Calculated properties

According to HSE06 on r2SCAN+rVV10 geometries, a 5-layer stack of WSe2 in AbA BcB AbA BcB CaC stacking (sites lettered from the bottom, anions in capitals) (remark: not checked against measurements) has an E_C − E_vac,top at 0.56 of the Γ→K path of -3.657 eV, a fraction of the CBM state localized on layer 1 from the bottom of 10 %, a fraction of the CBM state localized on layer 2 from the bottom of 24 %, a fraction of the CBM state localized on layer 3 from the bottom of 38 %, a fraction of the CBM state localized on layer 4 from the bottom of 21 % and a fraction of the CBM state localized on layer 5 from the bottom of 5 %.